DFT results

Crystal & Case & Method & Remark & Result \\
\hline
ion-pair production in the gas phase (e + MgCl(SH) → Mg(SH)⁺ + Cl⁻ + e) & - & CCSD(T)//ωB97X-D3(BJ) & not checked against measurements & thermochemical threshold energy at 0 K 8.52 eV \\
bare Cu(111) & reaction [C2H3O2]* + Hf(MeCp)2Me(OMe) → Me* + [C2H3O2]Hf(MeCp)2(OMe)* (Hf(MeCp)2Me(OMe) = methoxo(methyl)bis(methylcyclopentadienyl)hafnium) at a full inhibitor layer of acetic acid (bound by AcOH → C2H3O2* + ½ H2; 6.7 per nm²), 1.48 nm² cell & r²SCAN+rVV10 & not checked against measurements; a product has no bond to the surface, and might desorb & reaction energy (from the separated reactants to the adsorbed products) -0.83 eV \\
surface-bound CH₂CC on silicon-terminated CoSi₂(111) & - & r²SCAN+rVV10//rev-vdW-DF2 & the same calculation in rev-vdW-DF2 missed its lab check & formation energy (against CH4(g) and H2(g)) 4.68 eV \\
otherwise Cl-covered Si(001)-2×1 & band of the Si-H stretch of SiH bonded to three Si (one mode per cell) at the reacting site after the step H2Se(g) → SeH* + H* (at the two atoms of one dimer (bare Si and bare Si)), 2.4 nm² cell & PBEsol & the product may have lower forms & mean length of the stretching bonds 1.502 Å \\